Task: estimate the r2SCAN result for Rb3NiO2 [P42/mnm, No. 136] (+2.25% uniaxial strain along [110]).
Answer: DOS near E_F (about ±0.4 eV) 0.466 states/eV per atom, spin polarisation near the Fermi level -99.92 %, highest spin moment of any atom 0.795 μB, elastic strain energy 36.26 meV per atom and axial stress under uniaxial loading (tensile positive) 1.305 GPa

Task: estimate the HSE12 result for As3N5 [C2/c, No. 15] (at 15 GPa).
Answer: calculated direct gap E_g,dir 3.259 eV